Computed values

| Formula | Symmetry | Theory | Remark | Mean distance from Fe to its 8 nearest neighbours [Å] |
|---|---|---|---|---|
| Nb3W3Mo3Mn2Fe | Imm2 | DFT (r2SCAN) | doubtful | 2.705 |